## clean Cu(111) + 6.1 O/nm², recoil ejection of CuO from the surface, single trajectory, E_recoil = 7.654 eV, whole-group kick of CuO (shared ligands counted) outward along the surface normal, 9 Cu-Cu + 2 O-Cu anchoring bonds, Cu depth 1.13 Å below the highest atom, 0.66 nm² cell at 0 K
r2SCAN molecular dynamics results
CuO displacement along the outward normal at t = 125.3 fs: 3.52 Å
CuO displacement along the outward normal at t = 165.8 fs: 4.00 Å

## monoclinic (P21/c) Hf0.5Zr0.5O2 with La on 6.25% of the cation sites and Ta on 6.25% of the cation sites, clamped to the polar phase's (001) plane at +2% biaxial strain, in its own lowest orientation, one quasi-random Hf14Zr14La2Ta2O64 cell
DFT (LDA) results
remark: not checked against measurements
total energy relative to the ferroelectric orthorhombic (Pca2_1) film: -56.6 meV per formula unit

## Aurivillius-phase SrBi2Ta2O9 [Cmc21], interstitial Pd
DD-RSH-CAM results
remark: a further charge may be stable; a lower state may be missing; this method missed its lab check
maximum stable charge state: 4 e
lowest value of q among the stable charge states: 0.00 e

## bare amorphous InGaZnO4, reaction ZnEt2 → ZnEt* + Et* (dissociative adsorption), 1.16 nm² cell
HSE06-D3(BJ)//r2SCAN+rVV10 results
remark: one patch of a glass that a learned potential made
calculated thin-slab E_g including surface states prior to reaction: 2.99 eV
slab HOMO energy vs. vacuum before reaction: -8.03 eV
slab LUMO energy relative to vacuum before the reaction step: -5.04 eV
calculated thin-slab E_g including surface states in the adsorbed-product state: 2.16 eV

## Ca-doped Sr₄Ti₃O₁₀ (Ruddlesden-Popper phase, 1 Sr replaced per 2 formula units), stress-free, space group P1, the ideal Ruddlesden-Popper cell's axes a ≤ b, single domain at 0 K and fixed strain
DFT (LDA) results
remark: the same calculation in r2SCAN+rVV10 missed its lab check; the cell is polar, so this may be a frozen ferroelectric's response
large-signal permittivity along a over ±1 MV/cm: 127
P_ind at 1 MV/cm along the less polarizable of +a and −a: 10.55 μC/cm2
energy storage density at 1 MV/cm along the a axis, in the stiffer sense: 4.59 J/cm³
ΔP_a at E = 1 MV/cm (softer polarity): 11.74 μC/cm2
W_st (1 MV/cm, E ∥ a, softer sense): 5.25 J/cm³

## alpha-quartz SiO2 [P3221], N on O's site next to interstitial F, net spin 0 μB at charge 0 and 1 μB at charge -1
DD-r2SCAN results
remark: a lower electronic state was found; such values missed their lab check
E_rel (q = 0, from the q = -1 geometry): 4.03 eV

## amorphous In-Ga-O with In:Ga = 2:1, In atom (bonded to 6 O at 2.06 to 2.30 Å) (the higher in coupling of 2 such), undefected host, quenched structure no. 7
r2SCAN with semicore states results
remark: such values missed their lab check, which had only other elements; a learned potential made the glass
¹¹⁵In C_Q: -194 MHz

## model 2 of the amorphous SiO₂/amorphous InGaZnO₄ heterostructure, O atom (bonded to 1 Zn at 1.93 Å and 2 In at 2.06 Å; 2.7 Å from the defect's centre; 2.8 Å into the amorphous InGaZnO4 from the interface) at a Ga vacancy with added H (charge -2; 1.1 Å into the amorphous InGaZnO4 from the interface) in a stack
HSE06 ΔSCF results
remark: atoms' shifts narrowly missed their lab check; one small model of the interface; includes a wider rearrangement of the stack; atoms move off their sites
O 1s chemical shift from the average binding energy in the bulk-like region of the amorphous InGaZnO₄ in the absence of the defect: -1.02 eV

## a single Co adatom at an A step (with a square microfacet) of Au(111)
transition-state theory on r2SCAN+rVV10 results
remark: this method missed its lab check on barriers
single-path rate of adatom descent at the step via the hopping mechanism at 25 °C: 120000 s⁻¹
single-path rate of adatom descent at the step via the hopping mechanism at 100 °C: 3.6e+06 s⁻¹
single-path rate of adatom descent at the step via the hopping mechanism at 250 °C: 1.8e+08 s⁻¹
single-path rate of adatom descent at the step via the hopping mechanism at 400 °C: 1.6e+09 s⁻¹

## outward diffusion of H at the Mo(111) surface, the most weakly bound atom of an adsorbed layer of 9.7 H atoms/nm² (5 per cell), with the others left on the surface, from its most stable site up to 2.15 Å deep to that on the surface, no tunneling
RPBE + harmonic transition-state theory on rescaled rev-vdW-DF2 geometries and vibrations results
remark: not checked against measurements
common logarithm of the first-order rate constant (s⁻¹) at 200 °C: 10.7
common logarithm of the first-order rate constant (s⁻¹) at 300 °C: 11.1
common logarithm of the first-order rate constant (s⁻¹) at 400 °C: 11.5

## the gas-phase protolysis NbH3Cp2 + N2H4 → NbH3(NH2NH)Cp + CpH
transition-state theory with Eckart tunneling on ωB97M-V//ωB97X-D3(BJ) results
remark: this method missed its lab check on rates
log10 P_rxn (per collision, T = 100 °C, high-pressure limit): -24.1
log10 P_rxn (per collision, T = 200 °C, high-pressure limit): -20.2
log10 P_rxn (per collision, T = 300 °C, high-pressure limit): -17.6
log10 P_rxn (per collision, T = 400 °C, high-pressure limit): -15.7

## rhodium aluminide [Pm3̄m, #221], antimony diffusion by exchange with a vacancy, substitutional on the Al site, paired with V_Al
optB86b-vdW on r2SCAN geometries results
remark: not checked against measurements; an upper bound; activation energies built on it missed their lab check
activation energy for migration in three dimensions: 2.08 eV
maximum saddle-point energy of the dopant-moving jumps, with the lowest dopant–vacancy pair as zero: 2.03 eV